α-cristobalite SiO2 cut along the (101) plane and hydroxylated to 4.9 Q³ Si–OH groups per nm², etch step (*O)3SiF + CF4(g) → (*O)2SiF2 + *OCF3 (CF4 breaking the Si-O back bond), lateral cell size: 1.63 nm²
functional: rev-vdW-DF2//r2SCAN+rVV10
remark: not checked against measurements
E_ads = E(surface + reactant) − E(surface) − E(reactant): -0.17 eV
energy of the product state with respect to the non-interacting reactants: 0.50 eV

H-passivated Si(100)-(2×1), each dimer atom bonded to one H, reaction Si-H* + SiH3(NiPr2) → Si-SiH3* + HNiPr2 (ligand exchange on a hydrogen-ended surface), 1.18 nm² simulation cell
functional: ωB97M-V//r2SCAN+rVV10
remark: not checked against measurements
adsorption energy before reaction, E(adsorbed) − E(separated): -0.55 eV
energy of reaction between isolated reactants and isolated products: 0.05 eV
energy of reaction from isolated reactants to adsorbed products, before any product desorbs: -0.32 eV
desorption energy of the gaseous product: 0.37 eV